First-principles data

compound, symmetry, system, theory, remark, highest optical phonon frequency at Γ [cm⁻¹]
MnGe, P6/mmm, -, PET-OMat-S (machine-learned potential), without LO-TO splitting, 311
TiGeP₂O, Cc, -, HSE, without LO-TO splitting, 771
Hf-Au compound Hf₂Au₃, P4/nmm, fixed Ti₂Au₃ cell, r²SCAN, without LO-TO splitting, 197
Sc-Pt-Rh compound ScPtRh₂, P4/mmm, under 10 GPa, HSE, without LO-TO splitting, 268
Sr-Ag compound SrAg₅, F-43m, -, PET-OMat-S (machine-learned potential), without LO-TO splitting, 202
Hf-Ga compound HfGa₇, Fm-3m, -, PET-OMat-S (machine-learned potential), without LO-TO splitting, 205
Ca2Cu2AsSb, P-6m2, +2.4% biaxial strain in the (10-10) plane, LDA, without LO-TO splitting, 246
HgCu₂SiS₄, Pc, "[001], [010] shear strain component = +1.5%", r²SCAN, without LO-TO splitting, 512